Calculated properties

Calculations on HfPdNiZn [F-43m] with r2SCAN yield an E<sub>f</sub> of -0.53 eV per atom.

With HSE06, we obtain for ScInTeSe [Pc] (2/2 superlattice) (remark: doubtful: it includes the strain energy of another functional's geometry) an E<sub>f</sub> of -1.16 eV per atom.